Calculated properties

## zinc-blende manganese selenide
r2SCAN results
formation energy relative to the convex hull: 0.0 meV/atom
cohesion energy: 3.82 eV atom⁻¹
mass density: 4.46 g cm⁻³
measured: MnSe (Fm-3m): cohesive energy = 680 kJ/mol (heats of formation), density = 5.55 g/cm³ (288 K)

## Gd6Cs2N2Te7 in C2/m, #12, at 300 kelvin
r2SCAN+rVV10 results
lattice thermal conductivity along the a axis: 0.56 W/(m K)
lattice contribution to the b-axis thermal conductivity: 1.9 W/(m K)
lattice thermal conductivity along the c axis: 0.63 W/(m K)

## Al2Sr3P4 in C2/c, #15
HSE06 results
optical permittivity ε_opt: 7.10
refr. index: 2.66
birefringence: 0.114
reflectance R (hν < Eg): 0.206
αel: 35.9 Å³ per formula unit

## SnSrGeO5 in C2/c, #15, at 300 kelvin
r2SCAN results
cutoff frequency for 50% of the phonon heat transport: 59 1/cm
cutoff frequency for 90% of the phonon heat transport: 215 1/cm